First-principles data

compound	symmetry	case	experimental value	theory	result
Y2AsS	R-3m, No. 166	-	-	r2SCAN meta-GGA	B_0 88 GPa
TaSn2	Fddd, No. 70	(010) face	-	r2SCAN meta-GGA	vacuum work function 4.15 eV
lanthanum digermanide	P6/mmm, No. 191	no spin	LaGe2 (α-ThSi2 type, I41/amd): density = 7.059 g/cm³ (pycnometric)	r2SCAN meta-GGA	crystallographic density D_x 6.50 g/cm3; atomisation energy per atom 4.60 eV/atom; density of states at the Fermi energy 0.687 per eV per atom
Li2SrI4	Pnma, No. 62	-	-	r²SCAN+rVV10	mean atomic volume 32.8 Å³/atom
MgCd4Te5	I-4m2	-	-	the study of doping limits (r²SCAN+rVV10, against HSE06's band edges)	n-type Fermi-level pinning position below the conduction band edge -0.13 eV; E_pin(p-type) − E_VBM -0.02 eV; higher of the two doping limits, each measured into the gap from its band edge -0.02 eV
Mo2SeS3	P63/mmc, No. 194	-	-	r²SCAN+rVV10	modulus of rigidity 38 GPa; tensile modulus 92 GPa
Ba2La2Se5	Cmce, No. 64	-	-	r2SCAN meta-GGA	crystallographic density D_x 5.69 g/cm3; energy relative to competing phases 14 meV/atom; atomisation energy per atom 5.10 eV/atom
Fe(C2H2N9)2·4H2O	P21/c, No. 14	-	-	HSE06 hybrid DFT	theoretical electronic band gap 3.47 eV